| Formula | System | Method | Al–Br distance (bond formed in the reaction) [Å] | Mayer bond order of the Al–Br bond formed in the reaction |
|---|---|---|---|---|
| saddle point for the gas-phase BBr<sub>3</sub> + Al(CH<sub>3</sub>)<sub>2</sub>Cl → BBr<sub>2</sub>Cl + Al(CH<sub>3</sub>)<sub>2</sub>Br ligand-exchange reaction | S = 0 pathway, step 2 of 2 | ωB97X-D3(BJ) | 2.33 | 0.89 |